Computed values

## Mo2TaCN2 in P-6m2, hexagonal, (11-20) surface plane, thickness t = 7.2 Å
DFT-r2SCAN results
work function φ: 4.53 eV

## Pb2LiNaS3 in Cm, monoclinic
DFT-PBEsol results
remark: doubtful
static dielectric constant ε_0: 42.8

## SrMg2Ti2O7 in Imm2
AM05 results
calculated largest energy gap near the Fermi level: 2.152 eV
calculated energy separation between the highest filled and lowest empty states: 2.152 eV

## Cd5ZnHg6Se4Te8 in Fmm2, orthorhombic
SOGGA results
remark: doubtful: it includes the strain energy of another functional's geometry
alloy formation enthalpy from the Pmm2 parent compounds Hg3Zn3Se2Te4 and Hg3Cd3Se2Te4: 0.233 meV per atom

## TaTe2Se2 in Pma2, orthorhombic
MACE-MPA-0 (machine-learned potential) results
mean atomic volume: 26.5 A^3/atom

## NiCo2Ta in R-3m, rhombohedral, (0001) surface plane, thickness t = 6.2 Å
DFT-HSE06 results
near-Fermi-level density of states (DOS, window half-width ≈ 0.2 eV): 0.277 states/eV per atom
spin polarization near E_F: 25.01 %
largest atomic spin magnetic moment: 1.493 Bohr magnetons

## Nb2MgS4 in Pnnm, orthorhombic, (100) surface plane, thickness t = 11.5 Å
DFT-HSE06 results
remark: doubtful: the run may have ended in a false, metastable or unconverged electronic or spin state
ionisation energy: 4.83 eV

## Chevrel-phase Mo6SrS8
DFT-PBEsol results
near-Fermi-level density of states (DOS, window half-width ≈ 0.4 eV): 0.534 states/eV per atom

## SnPtS3Se in C2/m, neutral Pt-on-Sn antisite (next to 4 S and 2 Se), 48-atom cell, from the pure elements
DFT-HSE06 results
ΔE_f: -0.24 eV

## magnesium silicide in P-62m, hexagonal, (10-10) surface plane, thickness t = 6.1 Å
r2SCAN+rVV10 results
remark: doubtful: it includes the strain energy of another functional's geometry
surface energy: 1.10 J/m2

## TiPo in P6_3/mmc, hexagonal, (11-20) surface plane, thickness t = 5.6 Å
DFT-PBEsol results
near-Fermi-level density of states (DOS, window half-width ≈ 0.4 eV): 1.126 states/eV per atom

## Sc8C3O in R-3m, rhombohedral, neutral oxygen-site vacancy (V(O)), 48-atom supercell
DFT-HSE06 results
near-Fermi-level density of states (DOS, window half-width ≈ 0.4 eV): 0.467 states/eV per atom

## Mo2Ti2SeTe7 in P3m1, trigonal, bismuth incorporated on the tellurium sublattice (Bi(Te)) (site 2 of 7), sublattice concentration 1/21
rVV10 results
substitutional energy: 1.20 eV

## ZnAgSr2 in P4/mmm, tetragonal
DFT-HSE06 results
remark: doubtful: it includes the strain energy of another functional's geometry
formation energy: -0.17 eV per atom

## Mg2Hg3Zn2Te7 in P1, Al substituting for Zn (site 1 of 2), 1 in 4
SevenNet-l3i5 (machine-learned potential) results
substitutional energy: 0.07 eV

## Ti4VGe3 in I4/mcm
PET-OMAD-S (machine-learned potential) results
mean atomic volume: 15.0 A^3/atom

## Cd2MgCl6 in C2/m, monoclinic, 2D form, 1L nanosheet
r2SCAN+D3(BJ) results
ionisation energy: 8.32 eV

## Ag2HgI4 in I-4, neutral I vacancy, 35-atom cell, from the pure elements
DFT (LDA) results
remark: doubtful: it includes the strain energy of another functional's geometry
ΔE_f: 2.63 eV

## LuWO4Cl in P-1, neutral O vacancy (site 1 of 4), 28-atom cell, from the pure elements
vdW-DF results
remark: doubtful: it includes the strain energy of another functional's geometry
ΔE_f: 5.40 eV

## Ba2GeTe5 in Cm, neutral Te vacancy (site 2 of 4), 32-atom cell
DFT-PBEsol results
average outward relaxation of the first-neighbor shell around the defect: -1.251 Å
largest atomic shift in the host crystal: 2.267 Å

## La5B2N4O2 in P-1, triclinic, fluorine incorporated on the oxygen sublattice (F(O)), sublattice concentration 1/4
vdW-DF-C09 results
remark: doubtful: it includes the strain energy of another functional's geometry
substitutional energy: 0.66 eV

## HgRbF2Br in P2_1/m, monoclinic, (010) surface plane, thickness t = 7.3 Å
r2SCAN+D3(BJ)-ATM results
ionisation energy: 6.54 eV

## AlGa2Sb3 in P6_3mc, hexagonal, neutral antimony-site vacancy (V(Sb)) (next to 3 Al and 1 Ga), 36-atom supercell
DFT-PBEsol results
calculated energy separation between the highest filled and lowest empty states: 0.000 eV

## Ti2CaSrO6 in I-42m, tetragonal, (100) surface plane, thickness t = 8.1 Å
DFT-r2SCAN results
surface energy: 1.19 J/m2

## Ti5P3 in P6_3/mcm, hexagonal, neutral titanium-on-phosphorus antisite defect (Ti(P)), 32-atom supercell
DFT-HSE06 results
near-Fermi-level density of states (DOS, window half-width ≈ 0.4 eV): 0.556 states/eV per atom

## NiPt14V in P4/mmm, tetragonal, neutral platinum-site vacancy (v(Pt)) (site 4 of 5), pure-element reservoirs, 32-atom supercell
PET-OMat-S (machine-learned potential) results
ΔE_f: 1.05 eV

## Zr3C, (11-20)-oriented film, ~8 Å thick
DFT-PBEsol results
length of lattice vector a: 5.611 Å
b-axis length: 8.206 Å
mean nearest-neighbour (NN) spacing: 2.374 Å
geometric thickness (center to center of the outermost atoms): 6.373 Å

## ZrHfCS in R3m, rhombohedral, (11-20) surface plane, thickness t = 8.4 Å
DFT-HSE06 results
work function φ: 3.40 eV

## Sn2Al2Ba in P4/nmm, tetragonal, (100) surface plane, thickness t = 10.1 Å
TASK results
calculated energy gap: 0.00 eV

## CoIn6Bi2 in P-62m, (10-10) surface, 20.7 Å film
DFT-HSE06 results
remark: doubtful: it includes the strain energy of another functional's geometry
surface energy: 0.28 J/m2

## CaCu3SiGe3O12 in R-3
B3LYP results
bulk modulus: 227 GPa

## Cu5Si in P-62m, (10-10) surface, 15.2 Å film
DFT-r2SCAN results
mean nearest-neighbour (NN) spacing: 2.459 Å
film thickness (nucleus to nucleus): 13.78 Å
minimum interatomic distance: 2.376 Å